Calculated properties

We ran r2SCAN+rVV10 on a free-standing (211) film of 5 cation layers cut from antipolar orthorhombic (Pbca) Hf0.5Zr0.5O2 (indexed on a 10.0 × 5.2 × 5.1 Å cell, Hf and Zr in alternate planes, bare) (remark: not checked against measurements) and found that its average bond length d_avg of O coordinated to 2 metal atoms at the surface with lower E_vac is 1.99 Å, its mean Bader charge on O atoms coordinated by 2 cations on the lower-vacuum-level face is -1.26 e, its average bond length d_avg of O coordinated to 3 metal atoms at the surface with lower E_vac is 2.16 Å, its mean Bader charge on O atoms coordinated by 3 cations on the lower-vacuum-level face is -1.34 e, its average bond length d_avg of O coordinated to 4 metal atoms at the surface with lower E_vac is 2.18 Å and its mean Bader charge on O atoms coordinated by 4 cations on the lower-vacuum-level face is -1.34 e.
We ran r2SCAN+rVV10 on a free-standing (110) film of 8 cation layers cut from tetragonal (P42/nmc) HfO2 (indexed on a 3.6 × 3.6 × 5.2 Å cell, bare) (remark: not checked against measurements; it may have no barrier to the lower form; only metastable) and found that its average bond length d_avg of surface O coordinated to 2 metal atoms is 2.03 Å, its ⟨q_Bader⟩ of surface O_2c is -1.27 e, its average bond length d_avg of surface O coordinated to 3 metal atoms is 2.09 Å, its ⟨q_Bader⟩ of surface O_3c is -1.32 e, its average bond length d_avg of surface O coordinated to 4 metal atoms is 2.24 Å and its ⟨q_Bader⟩ of surface O_4c is -1.34 e.
When a freestanding ZrO2 membrane with (001) faces and 6 cation layers, derived from the polar oIII polymorph (Pca2_1) (polar axis c, with 2 × (OH⁻ added on the positive face and H⁺ added on the negative face) per 27 Å² cell, faces named by its polarization as cut) is calculated with r2SCAN+rVV10 (remark: not checked against measurements; the film left that phase as it relaxed, and what it became depends on the search), the mean cation–O bond length for 2-coordinate O on the positively polarized surface is 2.00 Å, the average Bader charge of 2-fold coordinated O on the positive polar surface is -1.24 e, the mean cation–O bond length for 3-coordinate O on the positively polarized surface is 2.13 Å, the average Bader charge of 3-fold coordinated O on the positive polar surface is -1.33 e, the mean length of the bonds from OH to its 2 coordinating metal ions at the positive polar termination is 2.18 Å and the average Bader charge of OH coordinated to 2 cations on the positively polarized surface is -0.69 e.